With RPBE//rev-vdW-DF2, we obtain for the reaction Co(tmeda)Cl2* → Co(CH3N(CH3)CH2CHN(CH3)CH3)Cl2* + H* on Co(0001) (tmeda: tetramethylethylenediamine) (remark: a bond is so stretched that an adsorbate may be little more than its pieces; the barrier may be far too high, as the path may not begin at the reactant's lowest pose; it probably has a faster way to split; further bonds break past the saddle) a barrier height from the adsorbed reactant to the transition state of 3.27 eV. With PBEsol ΔSCF on HSE06 geometries, we obtain for a Si atom (bonded to 4 O at 1.61 to 1.73 Å; 2.9 Å from the defect's centre; 0.3 Å into the amorphous SiO2 from the interface) at an O vacancy (charge +2; 1.3 Å into the amorphous SiO2 from the interface) in a stack of amorphous SiO2 on β-Ga2O3(-201) (remark: atoms' shifts narrowly missed their lab check; one small model of the interface; includes a wider rearrangement of the stack; atoms move off their sites; the frozen core made Si's shifts 12% too large in test molecules) a Si 2p core-level shift relative to the same atom in the defect-free structure of 0.68 eV, a Si 2p binding-energy shift excluding final-state screening, vs. the same atom with no defect of 0.81 eV and a ΔEB^final(Si 2p), screening term only, vs. the same atom without the defect of -0.13 eV.